{"compound": "amorphous HfO2 on amorphous SiO2", "system": "Hf atom (bonded to 5 O at 1.96 to 2.28 Å and 2 H at 2.00 to 2.33 Å; bonded to the added H; 1.5 Å into the amorphous HfO2 from the interface) at an O vacancy with added 2 H (charge 0; 0.6 Å into the amorphous HfO2 from the interface) in a stack", "method": "r2SCAN ΔSCF on HSE06 geometries", "remark": "atoms' shifts narrowly missed their lab check; one small model of the interface; includes a wider rearrangement of the stack; the frozen core made Hf's shifts 21% too large in test molecules", "change in the same atom's Hf 4f binding energy on introducing the defect [eV]": 0.13}